r²SCAN predicts that Ge substituting for Si (site 3 of 3) in Ca4Au5Si3 (space group Cm) (1 in 9) has a substitution energy of -0.15 eV.
vdW-DF2 predicts that I substituting for Te in Pb2SeTe (space group Pmmn) (1 in 8) (remark: doubtful: it includes the strain energy of another functional's geometry) has a substitution energy of -0.31 eV.
PET-OMat-S (machine-learned potential) predicts that a Pd-for-Rh substitution in Ni3RhFe4 (space group #51) (site fraction 1/4) has a substitution energy of 0.00 eV.
PET-MAD-S 1.6 (machine-learned potential) predicts that Re substituting for Mo in MoN (space group P3m1) (1 in 18) has a substitution energy of 1.91 eV.
OFR2 predicts that an Au-for-Cu substitution in Ga2CuPd3 (space group #123) (site fraction 1/4) (remark: doubtful: it includes the strain energy of another functional's geometry) has a substitution energy of 0.21 eV.
r²SCAN predicts that Nb substituting for Sn in ZnSnSb2 (space group I-42d) (1 in 8) (remark: doubtful) has a substitution energy of 1.52 eV.
r²SCAN+D3(BJ) gives a Cd-for-Zn substitution (site 1 of 2) in ZnSn3O4 (space group #38) (site fraction 1/4) a substitution energy of 0.31 eV.
r²SCAN predicts that a Co-for-Cu substitution in 2H delafossite CuYO2 (site fraction 1/8) has a substitution energy of 0.53 eV.
GGA-PBEsol gives Bi substituting for Pb in Cs2PbCrCl6 (space group I4/m) (1 in 4) a substitution energy of 1.20 eV.
PET-OMat-S (machine-learned potential) gives a Lu-for-Ti substitution in Ni4Ti3 (space group #148) (site fraction 1/12) a substitution energy of 0.15 eV.
PET-OMat-S (machine-learned potential) gives Ga substituting for Si in Cu2ZnSiS4 (space group Pc) (1 in 4) a substitution energy of -0.06 eV.
PET-MAD-S 1.6 (machine-learned potential) predicts that a Pb-for-Ga substitution (next to 3 N) in AlGaNAs (space group #8) (site fraction 1/9) has a substitution energy of 1.81 eV.